At the DD-PBE0 level, oxygen interstitial (O_i) in low-density amorphous InGaZnO4, density 5.53 g/cc (where, in charge state 0, a peroxide bond joins an O lying 1.96 Å from Zn and 2.13 Å from In to an O lying 2.18, 2.24 and 2.33 Å from three In atoms) (remark: a learned potential made the glass; not checked against measurements, and a related check on crystals missed; a single hole may be bound too weakly; one site in one model; includes a lasting rearrangement of the glass) shows a transition level ε(−1/0) measured down from the CBM of 0.32 eV, a transition level ε(−2/−1) measured down from the CBM of 1.96 eV, a transition level ε(−1/0) measured from the VBM of 3.35 eV and a transition level ε(−2/−1) measured from the VBM of 1.71 eV.